First-principles data

gamma-copper(II) molybdate in P1̄, N_O (site 6 of 12), 1 of 24 replaced | r²SCAN | lattice parameter a 6.263 Å | unit-cell parameter b 7.974 Å | lattice parameter c 9.764 Å | mean dopant–nearest-neighbour distance 1.680 Å | relative change in mean atomic volume -0.390 %
In₅Al₃As₂Sb₆ in Pm, Te_As (next to 3 Al and 1 In), 1 of 4 replaced | rVV10 (remark: doubtful: it includes the strain energy of another functional's geometry) | ΔE_sub 0.19 eV
In3NPSb in Cm | r²SCAN | atomic volume 24.8 Å³/atom
MgAg₆Al in P6̄m2, neutral Nᵢ, calculated in a cell of 24 atoms | r²SCAN | mean density of states in a window of roughly ±0.4 eV centred on EF 0.264 states/eV per atom
WMo2Cr in F-43m | rVV10+U (remark: doubtful: the moment doesn't fit the electron count, so bands are partly filled on this k-mesh) | maximum spin magnetic moment on a single atom 1.938 μ_B
Ti₄PtZn(101) surface in P4/mmm, 8.9 Å thin film | rMS-RPBEl | work function φ 2.99 eV
WPt₆Ni in P4/mmm | PBEsol+DMFT | maximum dynamically screened moment of a d shell in the paramagnetic state 0.755 μ_B | maximum short-time (τ = 0) d-shell moment 1.047 μ_B
MgLaRhGe₂ in I4̄m2, Sr_La, 1 of 5 replaced | HSE06 | ΔE_sub 1.43 eV